{"formula": "Ag₃Rh₃Ir₆Al₄", "sg": "Cm", "xc": "DFT-HSE06", "electronic DOS in a window of about ±0.4 eV centered on the Fermi energy [states/eV per atom]": 0.575}
{"formula": "Hg3MgS4", "sg": "Amm2", "xc": "SOGGA11", "electron effective mass [m_0]": 0.14}
{"formula": "In₄P", "sg": "P3̄m1", "xc": "RPA@r2SCAN", "remark": "doubtful: it includes the strain energy of another functional's geometry", "formation enthalpy [eV per atom]": -0.01}
{"formula": "Ca2Ag2GaSn3", "sg": "Cm", "case": "at 0.5 GPa", "xc": "AM05", "electronic DOS in a window of about ±0.2 eV centered on the Fermi energy [states/eV per atom]": 0.379}